DFT results

At the evGW0 level, TiGe2O6 (space group Pnnm) shows a computed band gap of 3.93 eV. At the r2SCAN level, Ca2MnSbO6 (space group P21/m) shows a computed band gap of 1.36 eV. According to r2SCAN+rVV10, Cs₂Pt(CN)₆ (space group Fm-3m) has a computed band gap of 5.85 eV. According to r2SCAN, MnPt₆Zn (space group Fm-3m) has a computed band gap of 0.00 eV. At the HSE06 with spin-orbit coupling level, TlBaO2Br (space group C2/m) shows a computed band gap of 2.79 eV. At the r2SCAN level, LiVH2 (space group P4/mmm) shows a computed band gap of 0.00 eV. According to HSE06, Ba₂NF (space group R-3m) has a computed band gap of 1.95 eV. At the HSE06 level, TlAuF4 (space group P31) shows a computed band gap of 3.05 eV. According to PBE, Li₃CuO₂(O₂)₂ (space group C2/m) has a computed band gap of 0.00 eV. At the PBE level, TmAu₃In₂ (space group P-3m1) (remark: 4f levels left out) shows a computed band gap of 0.00 eV. According to r2SCAN, Sc₂Bi (space group P4/nmm) has a computed band gap of 0.00 eV. According to HSE06, NiPtS₂ (space group Pmmm) has a computed band gap of 0.96 eV.